Simulation summary

Within RPBE, B at the Σ11 (113)[1-10] symmetric tilt grain boundary in bcc Mo (one solute atom per 0.99 nm²) (remark: only its sign in r2SCAN was checked against measurements) is found to have a Rice-Wang change in the work of separation per solute atom (negative if embrittling) (solute at its most stable site on either fracture surface) of 0.84 eV.
Ta at the Σ9 (221)[1-10] symmetric tilt grain boundary in fcc Cu (one solute atom per 0.77 nm²) was studied in r2SCAN meta-GGA (remark: only its sign was checked against measurements), where its Rice-Wang change in the work of separation per solute atom (negative if embrittling) (solute at its most stable site on either fracture surface) equals -0.02 eV and its change in the work of separation per area (solute at its most stable site on either fracture surface) equals 0.00 J/m².